Computed values

Within HSE06, the Ti-As pair (Ti_Si–As_Si) in 4H-carborundum (4H polytype, charge 0, spin 1/2, on the hexagonal site of Si and the quasi-cubic site of Si, about Cs symmetry, nucleus: C with 2 Si at 1.86 Å, 1 As at 1.89 Å and 1 Ti at 2.13 Å, 2.13 Å from the atom with the most spin) is found to have an isotropic ¹³C hyperfine coupling constant of -14.9 MHz, a dipolar ¹³C hyperfine coupling constant T (A∥ = a_iso + 2T) of 0.94 MHz, a spin density integrated over the atom's Voronoi cell of 0.020 electrons, a local s-channel spin population (PAW-sphere projection) of -0.002 electrons and a p-orbital spin population in the atom's PAW sphere of -0.012 electrons.

The S-O pair (S_C–O_C) in cubic diamond (carbon) (charge +1, spin 1/2, about Cs symmetry, nucleus: C with 3 C at 1.48 to 1.50 Å, with the most spin) was studied in PBEsol on HSE06 geometries, where its isotropic ¹³C hyperfine coupling constant equals 129 MHz, its dipolar ¹³C hyperfine coupling constant T (A∥ = a_iso + 2T) equals 68.9 MHz and its spin density integrated over the atom's Voronoi cell equals 0.586 electrons.

The P-C pair (P_In–C_P) in zinc-blende indium(III) phosphide (charge 0, spin 1/2, about Cs symmetry, nucleus: C with 1 P at 1.79 Å and 3 In at 2.32 to 2.35 Å, part of the defect, 3.82 Å from the atom with the most spin) was studied in PBEsol on HSE06 geometries, where its isotropic ¹³C hyperfine coupling constant equals 68.9 MHz, its dipolar ¹³C hyperfine coupling constant T (A∥ = a_iso + 2T) equals 3.82 MHz and its spin density integrated over the atom's Voronoi cell equals 0.052 electrons.